Simulation summary

Calculations on a 2D sheet of Bi<sub>2</sub>S<sub>3</sub> (+2% biaxial strain in its plane) with DFT-r2SCAN yield a calculated E<sub>g</sub>^dir of 1.749 eV.
With DFT-PBE, we obtain for monoclinic TaW<sub>3</sub>Ag (Cm) (+2% uniaxial strain along [001], other dimensions held) a calculated band gap of 0.0 eV.
Calculations on monoclinic ordered TiSi<sub>0.5</sub>Ge<sub>0.5</sub> (P2/m) with PET-OMAD-S (machine-learned potential) yield an E<sub>f</sub> of -0.6 eV/atom.
With GLLB-SC, we obtain for GeSi3O8 (C2) a m<sub>h</sub>* (harmonic average over directions) of 2.931 m₀.
Experimentally, Ni (Fm-3m) has a saturation moment per atom of 0.6 μB (fcc). With DFT-PBE, we obtain for Ni (Fm-3m) a magnetic moment per atom of 0.6 μB/atom.
With DFT-PBE, we obtain for Mg2SnTiO6 (P4/mmm) an E<sub>f</sub> of -2.0 eV/atom.
Calculations on a 2D sheet of Sn<sub>3</sub>S<sub>4</sub>Se<sub>2</sub> (+1.5% biaxial strain in its plane) with DFT-PBEsol (remark: doubtful) yield an ionization potential of 6.3 eV.
With DFT-PBE, we obtain for tetragonal Fe<sub>5</sub>CoPtCu (P4/mmm) a DOS within ~0.2 eV of E<sub>F</sub> of 0.842 states/eV per atom, a spin polarization near the Fermi level of -42.44 % and a maximum site-projected spin moment of 2.591 μB.
Calculations on B3P2As (Cmc21) with GFN1-xTB (tight binding) yield a m<sub>h</sub>* (harmonic average over directions) of 0.281 m₀, a Hill shear modulus of 135.0 GPa, a VRH-averaged elastic modulus E of 315.7 GPa, a VRH Poisson's ratio of 0.169 and an empirically predicted hardness H<sub>V</sub> of 20.38 GPa.
Calculations on cubic Cs<sub>2</sub>TlBiF<sub>6</sub> (Fm-3m) with GW (G0W0@PBE) yield a calculated band gap of 4.1 eV.
Measurements on unstrained SiO2 (amorphous, quartz glass) find a static permittivity of 3.8. With DFT-PBEsol, we obtain for stishovite (SiO<sub>2</sub>) (+3% uniaxial strain along [100], other dimensions held) a static dielectric constant κ of 12.
With PET-OMat-S (machine-learned potential), we obtain for hexagonal Li<sub>6</sub>CoPb<sub>2</sub> (P-62m) a lowest optical phonon frequency at Γ (imaginary shown as negative) of -53.99 cm⁻¹.
Calculations on cubic ordered Rb<sub>1.5</sub>Li<sub>0.5</sub>O (Pn-3m) with r²SCAN+rVV10 yield a conduction-band effective mass of 0.40 m₀.
Calculations on SnF2 (P41212) (+1% biaxial strain in the (110) plane) with CHGNet 0.3.0 (machine-learned potential) yield a total energy per atom referenced to zero strain of 0.299 meV atom⁻¹ and an average in-plane stress (σ<sub>xx</sub> + σ<sub>yy</sub>)/2 (tensile > 0) of 0.374 GPa.
With DFT-r2SCAN, we obtain for tetragonal ordered Hf<sub>0.5</sub>Zr<sub>0.5</sub>O<sub>2</sub> (P-4m2) (+1.5% biaxial strain in the (001) plane) a total energy per atom referenced to zero strain of 8.817 meV atom⁻¹ and an average in-plane stress (σ<sub>xx</sub> + σ<sub>yy</sub>)/2 (tensile > 0) of 8.656 GPa.
With DFT-PBEsol, we obtain for tetragonal Ba<sub>3</sub>Mo<sub>2</sub>O<sub>7</sub> (I4/mmm) a length of lattice vector a of 4.021 Å, a lattice constant c of 21.25 Å, a ρ of 6.922 g/cm³, a ⟨d<sub>NN</sub>⟩ of 2.189 Å, a minimum first-shell distance around Mo of 1.988 Å and a distance from Mo to its farthest first-shell neighbor of 2.034 Å.
Calculations on WSSe (P3m1) (-1.5% uniaxial strain along [11-20]) with GFN1-xTB (tight binding) yield a total energy per atom referenced to zero strain of 2.511 meV atom⁻¹ and a σ<sub>uniaxial</sub> (tensile > 0) of -3.049 GPa.
Calculations on monoclinic Mg<sub>5</sub>CuO<sub>6</sub> (Cm) with DFT (LDA) yield a magnetic moment per atom of 0.1 μB/atom.
With SCAN, we obtain for Cs2SeBr6 (Fm-3m) (remark: doubtful: it includes the strain energy of another functional's geometry) an E<sub>f</sub> of -1.2 eV/atom.
Calculations on Ge3In2O6 (I4/mmm) with DFT-r2SCAN yield a mean atomic volume of 14 Å^3/atom.
With DFT-PBE, we obtain for orthorhombic GaNbZr<sub>2</sub>H<sub>6</sub> (Amm2) (at 1.5 GPa) a DOS within ~0.2 eV of E<sub>F</sub> of 0.367 states/eV per atom.
Calculations on ZrTi3Si4 (Pmmm) (on the lattice of NbTi3Si4) with DFT (LDA) yield a DOS within ~0.2 eV of E<sub>F</sub> of 0.537 states/eV per atom.
Calculations on rhombohedral Mg<sub>6</sub>ZnS<sub>7</sub> (R-3m) with DFT-PBE yield an E<sub>f</sub> of -1.3 eV/atom.
With DFT-PBE, we obtain for trigonal HfSiC<sub>2</sub> (P3m1) an E<sub>f</sub> of -0.1 eV/atom.